Simulation summary

MnFe2Si (Fm-3m) by DFT (LDA) -> avg. Fermi velocity v$_{F}$ 1.367 10⁵ m/s, spin polarization around the Fermi energy 95.35 %, maximum spin magnetic moment on a single atom 2.261 μB
Pd2NiSn (P4/mmm) by DFT (LDA) -> avg. Fermi velocity v$_{F}$ 1.730 10⁵ m/s
PdEu (Cmcm, no. 63) by optPBE-vdW -> avg. Fermi velocity v$_{F}$ 0.361 10⁵ m/s, spin polarization around the Fermi energy 96.01 %, maximum spin magnetic moment on a single atom 6.530 μB
InAuNiPd (Pmmm, no. 47) by DFT-PBEsol (remark: doubtful) -> avg. Fermi velocity v$_{F}$ 4.161 10⁵ m/s
PbSiC$_{2}$ (Pmm2, no. 25), P = 0.5 GPa by r2SCAN+rVV10 (remark: doubtful) -> avg. Fermi velocity v$_{F}$ 7.228 10⁵ m/s
ZnCdAu$_{2}$ (P4/mmm, no. 123), relaxed from Cmmm by vdW-DF3-opt2 (remark: doubtful) -> avg. Fermi velocity v$_{F}$ 14.00 10⁵ m/s
SnTi$_{3}$ (Pm$\bar{3}$m, no. 221), -1.2% (110) biaxial strain by DFT (LDA) (remark: doubtful) -> avg. Fermi velocity v$_{F}$ 1.964 10⁵ m/s
AuCoBa$_{2}$ (R3m, no. 160), at the lattice parameters of Ba$_{2}$IrAu by DFT-r2SCAN (remark: doubtful) -> avg. Fermi velocity v$_{F}$ 1.741 10⁵ m/s
Au$_{2}$Nb (P6/mmm, no. 191), -4.5% biaxial (11$\bar{2}$0) strain at constant perpendicular cell length by DFT (LDA) (remark: doubtful) -> avg. Fermi velocity v$_{F}$ 6.029 10⁵ m/s
GaAu$_{2}$Mg (Fm$\bar{3}$m, no. 225), at the lattice parameters of MgAu$_{2}$Al by TM (remark: doubtful) -> avg. Fermi velocity v$_{F}$ 11.59 10⁵ m/s
PdTiGe (P$\bar{6}$m2, no. 187) by DFT-r2SCAN (remark: doubtful) -> avg. Fermi velocity v$_{F}$ 3.326 10⁵ m/s
Re$_{3}$Si (Fm$\bar{3}$m, no. 225), at the lattice parameters of Ti$_{3}$Si by DFT-r2SCAN (remark: doubtful) -> avg. Fermi velocity v$_{F}$ 3.665 10⁵ m/s
Pt$_{3}$Li (Pm$\bar{3}$m, no. 221) by DFT-PBEsol (remark: doubtful) -> avg. Fermi velocity v$_{F}$ 5.128 10⁵ m/s
simple cubic Sn by rSCAN (remark: doubtful) -> avg. Fermi velocity v$_{F}$ 13.51 10⁵ m/s
gamma-CuTi-type AgTi, ε_[110] = -0.8%, uniaxial by rev-vdW-DF2 (remark: doubtful) -> avg. Fermi velocity v$_{F}$ 3.259 10⁵ m/s
Cu3Au-type Pt$_{3}$V by DFT-PBEsol (remark: doubtful) -> avg. Fermi velocity v$_{F}$ 2.498 10⁵ m/s